Calculated properties

crystal  system  theory  remark  result
reaction Al(CH3)2Cl* → Al(CH3)Cl* + CH3* on Al-terminated γ-TiAl(110) precovered with 3.7 CH3CH(CH3)O per nm²  slab cell with a surface area of 1.37 nm²  rev-vdW-DF2  this method missed its lab check on clean surfaces' barriers; an adsorbed state may be short-lived; the layer rearranges into a higher form than its reference, and a lower one may exist; the search may have missed a lower arrangement of the layer; no saddle, as the path falls straight to the products  energy of the proposed path's top above the adsorbed reactant 0.24 eV
reaction Ni(CH2CHCH2)(Cp)* → Ni(CH2CHCH2)* + (Cp)* on Ni/Si-terminated NiSi(111) precovered with 1.7 CH2CHCH2 per nm²  slab cell with a surface area of 1.16 nm²  rev-vdW-DF2  this method missed its lab check on clean surfaces' barriers; no saddle, and the path may rise further  energy of the proposed path's top above the adsorbed reactant 0.28 eV; energy of the proposed path's top relative to the gas-phase reactant -1.58 eV
reaction Ru(dmbd)(CO)3* → Ru(dmbd)(CO)2* + CO* on Ru(10-15) precovered with 5.9 CO per nm²  1.69 nm² cell, dmbd: 2,3-dimethylbutadiene  RPBE//rev-vdW-DF2  no saddle, and the path may rise further  energy of the proposed path's top above the adsorbed reactant 0.16 eV